Computed values

Compound  Symmetry  Theory  Remark  Result
Fe2HfO6Zn  R3  PET-OMat-S (machine-learned potential)  -  shear modulus (Hill average) 66.96 GPa; Young's modulus (Hill average) 177.5 GPa; elastic constant C11 296.1 GPa; elastic constant C12 146.6 GPa; elastic constant C13 105.5 GPa; elastic constant C33 238.2 GPa
Ba3O9SnTi2  P4/mmm  rigid-ion Morse (force field)  -  shear modulus (Hill average) 90.74 GPa; Young's modulus (Hill average) 228.8 GPa; elastic constant C11 240.1 GPa; elastic constant C12 115.4 GPa; elastic constant C13 119.2 GPa; elastic constant C33 246.1 GPa
Ga2AlBN2As2  P3m1  MACE-MPA-0 (machine-learned potential)  -  shear modulus (Hill average) 35.76 GPa; Young's modulus (Hill average) 94.35 GPa; elastic constant C11 128.8 GPa; elastic constant C12 57.50 GPa; elastic constant C13 63.30 GPa; elastic constant C33 162.9 GPa
CaPbS2  R-3m  SevenNet-0 (machine-learned potential)  -  shear modulus (Hill average) 27.51 GPa; Young's modulus (Hill average) 70.54 GPa; elastic constant C11 87.22 GPa; elastic constant C12 32.12 GPa; elastic constant C13 40.39 GPa; elastic constant C33 85.32 GPa
Ge2NaO6Y  P4/mmm  SevenNet-l3i5 (machine-learned potential)  -  shear modulus (Hill average) 101.3 GPa; Young's modulus (Hill average) 254.8 GPa; elastic constant C11 296.2 GPa; elastic constant C12 101.6 GPa; elastic constant C13 123.7 GPa; elastic constant C33 290.1 GPa
LaAlO3  Imma  PBE+D3  doubtful: the cell is unstable against strain in DFT  shear modulus (Hill average) 87.98 GPa; Young's modulus (Hill average) 227.3 GPa; Poisson's ratio (Hill average) 0.292; longitudinal speed of sound in a polycrystal 6.809 km/s; transverse speed of sound in a polycrystal 3.693 km/s; elastic Debye temperature 551.4 K
HfO6SnSr2  P4/m  SevenNet-l3i5 (machine-learned potential)  -  shear modulus (Hill average) 89.67 GPa; Young's modulus (Hill average) 224.7 GPa; elastic constant C11 245.1 GPa; elastic constant C12 94.27 GPa; elastic constant C13 95.05 GPa; elastic constant C33 312.0 GPa
N5Nb4V  I4/mmm  MACE-MPA-0 (machine-learned potential)  -  shear modulus (Hill average) 88.85 GPa; Young's modulus (Hill average) 240.1 GPa; elastic constant C11 387.4 GPa; elastic constant C12 287.3 GPa; elastic constant C13 164.8 GPa; elastic constant C33 424.3 GPa
IMgScSe2  P2/m  DFT (PBEsol)  -  shear modulus (Hill average) 12.92 GPa; Young's modulus (Hill average) 34.03 GPa; Poisson's ratio (Hill average) 0.317; longitudinal speed of sound in a polycrystal 3.335 km/s; transverse speed of sound in a polycrystal 1.728 km/s
Cu3NiPt2  Cm  EAM (force field)  -  shear modulus (Hill average) 50.27 GPa; Young's modulus (Hill average) 137.3 GPa; Poisson's ratio (Hill average) 0.366; longitudinal speed of sound in a polycrystal 4.027 km/s; transverse speed of sound in a polycrystal 1.853 km/s; elastic Debye temperature 270.9 K
Co3PtSi4  R3  MACE-MPA-0 (machine-learned potential)  -  shear modulus (Hill average) 78.89 GPa; Young's modulus (Hill average) 212.3 GPa; elastic constant C11 337.7 GPa; elastic constant C12 174.7 GPa; elastic constant C13 166.7 GPa; elastic constant C33 368.4 GPa
ordered Ta0.5Nb0.5N  Pmma  PET-OMat-S (machine-learned potential)  -  shear modulus (Hill average) 177.6 GPa; Young's modulus (Hill average) 453.2 GPa; Poisson's ratio (Hill average) 0.276; longitudinal speed of sound in a polycrystal 7.047 km/s; transverse speed of sound in a polycrystal 3.918 km/s; elastic Debye temperature 587.1 K
ordered Ta0.25Nb0.75N  Pmm2  PET-MAD-S 1.6 (machine-learned potential)  -  shear modulus (Hill average) 219.0 GPa; Young's modulus (Hill average) 525.5 GPa
BaNb2O6Pb  P4/mmm  MACE-MPA-0 (machine-learned potential)  -  shear modulus (Hill average) 56.62 GPa; Young's modulus (Hill average) 152.6 GPa; elastic constant C11 285.7 GPa; elastic constant C12 110.2 GPa; elastic constant C13 114.4 GPa; elastic constant C33 257.8 GPa
ordered Sn0.5Si0.5C  R3m  DFT (PBE)  -  shear modulus (Hill average) 114.6 GPa; Young's modulus (Hill average) 276.6 GPa; elastic constant C11 324.3 GPa; elastic constant C12 79.45 GPa; elastic constant C13 57.36 GPa
Mo2N4TaW  Pmm2  PET-OMAD-S (machine-learned potential)  -  shear modulus (Hill average) 146.7 GPa; Young's modulus (Hill average) 384.4 GPa; Poisson's ratio (Hill average) 0.310; longitudinal speed of sound in a polycrystal 6.516 km/s; transverse speed of sound in a polycrystal 3.419 km/s; elastic Debye temperature 526.1 K